First-principles data

trigonal ZrSb2O6F2 (P-3m1, #164) was studied in rVV10, where its stiffness matrix element C13 equals 29.86 GPa, its stiffness matrix element C33 equals 21.46 GPa, its stiffness matrix element C44 equals 22.54 GPa and its isotropic Poisson ratio (VRH) equals 0.294.
YSc2InN4 (I-4m2) was studied in DFT-PBEsol, where its stiffness matrix element C13 equals 113.9 GPa, its stiffness matrix element C33 equals 344.0 GPa, its stiffness matrix element C44 equals 134.9 GPa, its isotropic Poisson ratio (VRH) equals 0.227, its speed of sound (longitudinal, polycrystalline) equals 7.782 km/s and its polycrystalline transverse sound velocity equals 4.626 km/s.
tetragonal Li2InGaO4 (I-4, #82) was studied in DFT-PBEsol, where its stiffness matrix element C13 equals 74.89 GPa, its stiffness matrix element C33 equals 123.9 GPa, its stiffness matrix element C44 equals 57.16 GPa, its isotropic Poisson ratio (VRH) equals 0.320, its speed of sound (longitudinal, polycrystalline) equals 5.232 km/s and its polycrystalline transverse sound velocity equals 2.691 km/s.
Within DFT-PBEsol, tetragonal ordered Mg0.2Cd0.8Se (I-4, #82) is found to have a stiffness matrix element C13 of 45.11 GPa, a stiffness matrix element C33 of 62.47 GPa, a stiffness matrix element C44 of 22.18 GPa, an isotropic Poisson ratio (VRH) of 0.364, a speed of sound (longitudinal, polycrystalline) of 3.698 km/s and a polycrystalline transverse sound velocity of 1.710 km/s.